With DFT-r2SCAN, we obtain for MgAgZnAl2 (I4mm) a bare Drude plasma energy of 7.16 eV, a minimum unscreened plasma energy over polarizations of 5.84 eV, a lowest plasmon energy ħω_pl of 12.43 eV, a −ε′/ε″ (633 nm) of 0.05, an opaque-surface solar absorptance α_sol of 26 % and a luminous transmittance T_lum for a 10 nm thin film of 13 %.

With DFT-r2SCAN, we obtain for HfNi4Al3 (P4/mmm) a bare Drude plasma energy of 5.15 eV, a lowest plasmon energy ħω_pl of 17.37 eV, an opaque-surface solar absorptance α_sol of 44 %, a luminous transmittance T_lum for a 10 nm thin film of 33 %, a hyperbolic bandwidth of 0.00 eV and an absorptive part ε2 of the interband dielectric function averaged from 800 to 2500 nm of 26.